DFT results

We ran DFT (r2SCAN) on KAgPtF₆ (P312) and found that its onset of strong absorption (10 per μm) is 2.427 eV, its reflectance at 589 nm is 8.031 %, its refractive index at 589 nm is 1.791, its extinction coefficient at 589 nm is 0.001, its refractive index at 193 nm is 1.458 and its extinction coefficient at 193 nm is 0.701.